Simulation summary

Task: estimate the RPBE//rev-vdW-DF2 result for the reaction AlH(dmap)* → AlH* + dmap* on Cu(111) (dmap: 1-dimethylamino-2-propoxide) (remark: the saddle has no imaginary mode on a rigid slab; DFT didn't follow the whole path).
Answer: Ea from the adsorbed reactant 2.33 eV